Crystal  Symmetry  System  Functional  Remark  Result
monoclinic ZrO2  P21/c  Tc on Zr's site, net spin 2 μB at charge -1 and 1 μB at charge -2  HISS  the spin is unsure  mass-weighted displacement ΔQ between charge states -1 and -2 1.43 amu^½ Å; max. atomic displacement, -1/-2 0.11 Å
GaN  -  defect pair of manganese substituting for gallium and a nitrogen-site vacancy, charge -1, spin 2, about C1 symmetry, nucleus: Ga with 3 N at 1.96 to 2.00 Å, 2.82 Å from the atom with the most spin  DD-PBE0 on HSE06 geometries  may be spin-contaminated; the sign means little, as η is near 1  ⁶⁹Ga quadrupole coupling constant -13.3 MHz